First-principles data

bond cleavage in isolated MgH⁻ to give Mg + H⁻ by ωB97M-V//ωB97X-D3(BJ) (remark: not checked against measurements) -> energy change on dissociation at 0 K 1.23 eV
m-Hf₀.₅Zr₀.₅O₂ (space group P21/c) with substitutional Y at 6.25% and Ga at 6.25% of cation sites plus charge-compensating vacancies at 3.12% of O sites, zero stress, one Hf₁₄Zr₁₄Y₂Ga₂O₆₂ special quasirandom structure (SQS) by HSE06 hybrid DFT -> orientationally averaged static dielectric constant, clamped cell 18.1, lowest principal static κ at fixed strain 15.7, intermediate principal static dielectric constant (strain-clamped) 18.9, greatest principal value of the static relative permittivity tensor at zero strain change 19.8